DFT results

| crystal | symmetry | case | theory | result |
|---|---|---|---|---|
| Si | Fd-3m | cleavage through a sheet of interstitial Li in the (111) plane, 1.95 Li per nm² or 1 per 4 primitive cells of the plane, neutral cell, cut between atomic planes 2.36 Å apart | r²SCAN | traction at a rigid opening displacement of 0.25 Å 14.8 GPa; traction at a rigid opening displacement of 0.45 Å 17.8 GPa; traction at a rigid opening displacement of 0.52 Å 18.0 GPa; traction at a rigid opening displacement of 0.65 Å 17.7 GPa; traction at a rigid opening displacement of 0.9 Å 16.1 GPa; traction at a rigid opening displacement of 1.4 Å 11.9 GPa |
| Co | P63/mmc | cleavage along a (0001) plane doped with Ru at Co sites, 4.78 Ru per nm² or 1 per 4 primitive cells of the plane, neutral cell, cut between atomic planes 1.98 Å apart | GGA-PBEsol | traction at a rigid opening displacement of 2.2 Å 6.07 GPa |